First-principles data

At the transition-state theory on optB88-vdW//r2SCAN+rVV10 (no better than guessing on published processes) level, the initial uptake of (cyclopentadienyl)tris(dimethylamido)hafnium after the inhibitor 1,2,4-triazole (100 Pa; a full layer wherever it stays) on bare W(110) versus amorphous SiO2 with 4.1 OH per nm² (precursor at 10 Pa) (remark: r2SCAN+rVV10 missed its lab check on sticking probabilities; first steps on ideal surfaces, not a film's selectivity; one patch of a glass that a learned potential made; the slab has a lower form; this approach missed its lab check on selectivity; uptake on W(110) is rough) shows a base-10 logarithm of the uptake rate on W(110) relative to SiO2 at 250 °C of -6.1.